Simulation summary

r2SCAN+rVV10 run on Y2SSe2 (R3m) finished: volume = 27 Å³/atom